DFT results

Calculations on O4 Os1 [#15] with r2SCAN+D3 yield a formation energy of -1.02 eV per atom. In the lab, it shows a formation enthalpy of -93 kcal/mol (298 K).